Simulation summary

rev-vdW-DF2//r2SCAN+rVV10 predicts that the reaction Al* + F* + Hhfac(g) → Al(hfac)* + HF(g) at a top Al atom (originally bonded to 6 F) on sixfold-coordinated site on the α-AlF3 (01-12) surface (periodic surface cell, 1.92 nm² in area) (remark: not checked against measurements) has a reaction energy of the ligand's uptake of -0.86 eV.
harmonic transition-state theory on r2SCAN+rVV10//rev-vdW-DF2 gives the splitting of surface-bound SiH2I2 into adsorbed SiHI2 and one hydrogen adatom on the silicon-terminated (10-12) face of TaSi2 precovered with 9.2 chlorine atoms per square nanometer (slab area 1.53 × 10⁻¹⁴ cm² per cell) (remark: the same calculation in rev-vdW-DF2 missed its lab check on clean surfaces' barriers; the surface itself rearranges; the layer rearranges into a lower form than its reference; it may split as it lands; the layer has a lower arrangement that the search missed; counts from the reactant's rearranged layer; the top may be too high, as its layer is in a higher form than the reactant's; may include a further rebuilding of the surface; the layer is metastable) a log10 of the forward rate constant in s⁻¹ (200 °C) of -11.3, a log10 of the forward rate constant in s⁻¹ (300 °C) of -7.1 and a log10 of the forward rate constant in s⁻¹ (400 °C) of -4.1.
LAK on r2SCAN geometries gives zirconium-doped α-Ga2O3, R-3c, with Zr substituting for 1.56% of the Ga atoms (6.5×10²⁰ /cm³) (regularly spaced neutral dopants, constrained to the pristine r2SCAN cell, no SO coupling) (remark: the same calculation in HSE06 missed its lab check) a calculated change in the band gap (undoped host with as many electrons in jellium) of -0.006 eV, an optical effective mass (undoped host with as many electrons in jellium) of 0.376 m_e and a unscreened plasma energy (undoped host with as many electrons in jellium) of 1.54 eV.
DD-RSH-CAM gives Cr on Bi's site in rhombohedral Bi2Se3 [R-3m] (remark: this method missed its lab check on levels) a zero phonon line (hole capture at charge -1) of 0.49 eV, a relaxation energy (hole capture at charge -1) of 0.51 eV, a mean phonon energy (hole capture at charge -1) of 15 meV, a lower bound on the Huang Rhys factor (hole capture at charge -1) of 35.3 and a classical barrier to nonradiative capture (hole capture at charge -1) of 0.00 eV.
PBEsol + harmonic transition-state theory on rescaled r2SCAN geometries and vibrations predicts that oxygen hopping between interstitial positions in TiRu [Pm-3m] (O2 atmosphere at 1 bar, treated as a dilute solid solution with no compound precipitation) (remark: not checked against measurements; beyond the dilute limit, so only a formal value) has a log10 of the permeability in atoms/(m s) (100 °C) of 14.3, a log10 of the permeability in atoms/(m s) (400 °C) of 16.1 and a log10 of the permeability in atoms/(m s) (800 °C) of 17.0.
rev-vdW-DF2//r2SCAN+rVV10 predicts that the reaction F* + H* → HF (ligand's removal by adsorbed hydrogen; following HF → F* + H*) on unpassivated Co(0001) surface (slab model with a 0.84 nm² lateral cell) (remark: not checked against measurements) has a reaction energy (to the separated products) of 0.92 eV, a reaction energy (to the adsorbed products, before desorption) of 0.77 eV and a desorption energy of the gaseous product of 0.15 eV.
r2SCAN+rVV10//rev-vdW-DF2 gives IrCl(CO)3 adsorbed on Al/Ir-terminated IrAl(110) precovered with 15.6 Ir per nm² (1.02 nm² cell) (remark: the same calculation in rev-vdW-DF2 missed its lab check on clean surfaces; it may split as it lands) an adsorption energy (negative if bound) of -4.65 eV.
DFT (PBEsol) predicts that the band of the skeletal bend at W bonded to S and 10 W (mixed with the skeletal bend at S bonded to C and three W; W-S stretch of S bonded to C and three W; one mode per cell) at the reacting site after the step EtSH → SEt* + H* (EtSH dissociates at a bond to H) on W(110) (clean) (computational cell 1.1 nm² in area) (remark: not checked against measurements; the product may have lower forms) has an infrared intensity (per cell, field normal to the surface) of 0.0 km/mol.